Simulation summary

polar orthorhombic HfO2 containing Zr on 25% of the cation sites in a planar arrangement, adjacent cation planes normal to the a axis being filled in turn, stress-free, Hf24Zr8O64 cell, lowest unconstrained path found for polarization reversal in 32 formula units
functional: DFT-LDA
remark: not checked against measurements
energy barrier to polarisation reversal, ΔE_b: 56.1 meV per formula unit

wurtzite AlN with In on 16.7% of the cation sites, (0001) film at 0% biaxial strain, one quasi-random Al40In8N48 cell, uniform polarization reversal through the layered hexagonal structure
functional: DFT-LDA
remark: not checked against measurements
energy barrier to polarisation reversal, ΔE_b: 489.6 meV per formula unit
energy of the polarization-reversed state with respect to the starting state, for a fixed dopant arrangement: 0.2 meV per formula unit
half of the polarisation reversal 2P_s along the c-axis: 132.1 μC cm⁻²

polar orthorhombic (Pca21) Hf0.5Zr0.5O2 with Ti on 18.8% of the cation sites, stress-free, one quasi-random Hf13Zr13Ti6O64 cell, uniform polarization reversal with oxygen crossing the cation planes, through Pbcm
functional: r2SCAN+rVV10
remark: not checked against measurements
energy barrier to polarisation reversal, ΔE_b: 105.6 meV per formula unit
energy of the polarization-reversed state with respect to the starting state, for a fixed dopant arrangement: -1.1 meV per formula unit
half of the polarisation reversal 2P_s along the c-axis: 71.5 μC cm⁻²

wurtzite GaN with 8.33% La on the cation sublattice, stress-free, one quasi-random Ga44La4N48 cell, lowest unconstrained path found for polarization reversal in 48 formula units
functional: GGA-PBEsol
remark: not checked against measurements
energy barrier to polarisation reversal, ΔE_b: 82.8 meV per formula unit

polar o-Hf0.5Zr0.5O2 (Pca2_1) with a cation sublattice that is 12.5% V and 3.12% vacant, the vacancies compensating the V, stress-free, one quasi-random Zr14Hf13V4O64 cell, uniform polarization reversal with oxygen crossing the cation planes, through Pbcm
functional: r2SCAN+rVV10
remark: not checked against measurements
energy barrier to polarisation reversal, ΔE_b: 131.4 meV per formula unit
energy of the polarization-reversed state with respect to the starting state, for a fixed dopant arrangement: 1.1 meV per formula unit
half of the polarisation reversal 2P_s along the c-axis: 85.2 μC cm⁻²

polar orthorhombic (Pca21) Hf0.5Zr0.5O2 with Y on 6.25% of the cation sites and compensating vacancies on 1.56% of the O sites, (111) film at -3% biaxial strain, one quasi-random Hf15Zr15Y2O63 cell, uniform polarization reversal with oxygen crossing the cation planes, through Pbcm
functional: GGA-PBEsol
remark: not checked against measurements
energy barrier to polarisation reversal, ΔE_b: 127.8 meV per formula unit
energy of the polarization-reversed state with respect to the starting state, for a fixed dopant arrangement: 12.3 meV per formula unit
half of the polarisation reversal 2P_s along the c-axis: 66.2 μC cm⁻²

o-ZrO2 (Pca2₁, polar), (001) film at -2% biaxial strain, uniform polarization reversal through the tetragonal structure
functional: GGA-PBEsol
remark: not checked against measurements
energy barrier to polarisation reversal, ΔE_b: 43.5 meV per formula unit
half of the polarisation reversal 2P_s along the c-axis: 61.0 μC cm⁻²

wurtzite AlN with Gd on 33.3% of the cation sites, (0001) film at 0% biaxial strain, one quasi-random Al32Gd16N48 cell, lowest unconstrained path found for polarization reversal in 48 formula units
functional: r2SCAN+rVV10
remark: not checked against measurements
energy barrier to polarisation reversal, ΔE_b: 25.6 meV per formula unit

Zn-Si co-doped wurtzite AlN with 8.33% Zn and 8.33% Si on the cation sites, (0001) film at +2% biaxial strain, one quasi-random Al40Zn4Si4N48 cell, lowest unconstrained path found for polarization reversal in 48 formula units
functional: DFT-LDA
remark: not checked against measurements
energy barrier to polarisation reversal, ΔE_b: 82.8 meV per formula unit

polar orthorhombic (Pca21) HfO2 with Ni on 9.38% of the cation sites and compensating vacancies on 4.69% of the O sites, stress-free, one quasi-random Hf29Ni3O61 cell, lowest unconstrained path found for polarization reversal in 32 formula units
functional: GGA-PBEsol
remark: not checked against measurements; its saddle is one of uniform reversal
energy barrier to polarisation reversal, ΔE_b: 32.4 meV per formula unit

wurtzite Al0.67Sc0.33N with 8.33% B on the cation sublattice, (0001) film at -3% biaxial strain, one quasi-random Al28Sc16B4N48 cell, lowest unconstrained path found for polarization reversal in 48 formula units
functional: HSE06 on r2SCAN+rVV10 geometries
remark: not checked against measurements
energy barrier to polarisation reversal, ΔE_b: 36.7 meV per formula unit

polar orthorhombic (Pca21) ZrO2 with Gd on 6.25% of the cation sites and compensating vacancies on 1.56% of the O sites, (111) film at +2% biaxial strain, one quasi-random Zr30Gd2O63 cell, lowest unconstrained path found for polarization reversal in 32 formula units
functional: GGA-PBEsol
remark: not checked against measurements
energy barrier to polarisation reversal, ΔE_b: 3.2 meV per formula unit

polar orthorhombic (Pca21) HfO2, (101) film at 0% biaxial strain, lowest unconstrained path found for polarization reversal in 32 formula units
functional: GGA-PBEsol
remark: not checked against measurements
energy barrier to polarisation reversal, ΔE_b: 60.0 meV per formula unit

wurtzite Ga0.75Sc0.25N with Gd on 8.33% of the cation sites, stress-free, one quasi-random Ga32Sc12Gd4N48 cell, lowest unconstrained path found for polarization reversal in 48 formula units
functional: HSE06 on r2SCAN+rVV10 geometries
remark: not checked against measurements
energy barrier to polarisation reversal, ΔE_b: 72.0 meV per formula unit

Mg-Hf co-doped wurtzite AlN with 12.5% Mg and 12.5% Hf on the cation sites, stress-free, one quasi-random Al36Mg6Hf6N48 cell, uniform polarization reversal through the layered hexagonal structure
functional: GGA-PBEsol
remark: not checked against measurements
energy barrier to polarisation reversal, ΔE_b: 89.8 meV per formula unit
energy of the polarization-reversed state with respect to the starting state, for a fixed dopant arrangement: -6.5 meV per formula unit
half of the polarisation reversal 2P_s along the c-axis: 117.4 μC cm⁻²

Mg-Ti co-doped wurtzite AlN with 25% Mg and 25% Ti on the cation sites, stress-free, one quasi-random Al24Mg12Ti12N48 cell, uniform polarization reversal through the layered hexagonal structure
functional: r²SCAN
remark: not checked against measurements; probably an upper bound
energy barrier to polarisation reversal, ΔE_b: 50.4 meV per formula unit